DFT results

Q: What does r²SCAN give for near-interface oxygen vacancy in a-La$_{2}$O$_{3}$/a-HfO$_{2}$ (1.2 Å into the amorphous HfO2 from interface 2, at a site bonded to 3 Hf + 1 La) (remark: one site in one model; shallow levels aren't counted; a lower structure may be missing)?
A: The stable charge state at the a-La$_{2}$O$_{3}$ VBM is 2 e and the equilibrium defect charge in the n-type limit, E$_{F}$ = E$_{C}$ of amorphous La$_{2}$O$_{3}$ is 0.00 e.

Task: estimate the r²SCAN result for O vacancy with 2 added H atoms near the amorphous La$_{2}$O$_{3}$/amorphous SiO$_{2}$ interface (1.6 Å into the amorphous SiO2 from interface 1) (remark: one site in one model; shallow levels aren't counted; the passivant doesn't stay bonded at the defect; the defect moves or rebonds away from this site; its depth differs with its charge).
Answer: stable charge state at the a-La$_{2}$O$_{3}$ VBM 4 e and equilibrium defect charge in the n-type limit, E$_{F}$ = E$_{C}$ of amorphous La$_{2}$O$_{3}$ 0.00 e